Simulation summary

Task: estimate the HSE06 hybrid DFT result for a Si vacancy with N in place of C beside it near the interface of nitrided SiO2 on the polar faces of 4H-SiC (3.2 Å inside 4H-SiC at interface 1 with nitrided SiO2 (Si face, (0001))) (remark: one site in one model; includes a wider rearrangement of the stack; a broken-symmetry spin state; this method missed its lab check).
Answer: position of the +1/0 charge transition level relative to the valence-band maximum of 4H-SiC 0.80 eV